MgZrBi2 (R-3m, rhombohedral), uniaxial strain ε = -1% along [0001]
functional: MACE-MPA-0 (machine-learned potential)
atomic volume: 27.5 A^3/atom

ordered Cd0.5Hg0.5Se (P-4m2, tetragonal)
functional: GGA-PBE
atomic volume: 30.4 A^3/atom

MgZnSc4Se8 (F-43m, cubic), -1% (001) biaxial strain
functional: GGA-PBEsol
atomic volume: 23.6 A^3/atom

Ge2STe (P4/mmm)
functional: r²SCAN
atomic volume: 23.4 A^3/atom